bcc Mo, substitutional Cr dopant by RPBE → solute local moment 0.0 μB, defect-induced magnetic moment change ΔM 0.0 μB
Ag (space group Fm$\bar{3}$m, cubic), substitutional Mo dopant by RPBE → solute local moment 2.8 μB, defect-induced magnetic moment change ΔM 3.4 μB
Au (space group Fm$\bar{3}$m, cubic), complex of the vacancy and a substitutional Ti dopant, in the lowest form on its migration path by GGA-PBEsol → solute local moment 0.0 μB, defect-induced magnetic moment change ΔM 0.0 μB
hcp Ru, complex of the vacancy and a substitutional Co dopant, in the lowest form on its migration path by GGA-PBEsol → solute local moment 0.0 μB, defect-induced magnetic moment change ΔM 0.0 μB
Co (space group Fm-3m), Sc on Co's site by RPBE → solute local moment -0.3 μB, defect-induced magnetic moment change ΔM -3.9 μB
bcc Fe (space group Im-3m), vanadium (V, which isn't a vacancy) on Fe's site by RPBE → solute local moment -1.3 μB, defect-induced magnetic moment change ΔM -3.2 μB
fcc Rh, substitutional Ni dopant by GGA-PBEsol → solute local moment 0.0 μB, defect-induced magnetic moment change ΔM 0.0 μB
α-Ti (space group P63/mmc), Ga on Ti's site next to a vacancy of Ti, in the lowest form on its migration path by RPBE → solute local moment 0.0 μB, defect-induced magnetic moment change ΔM 0.0 μB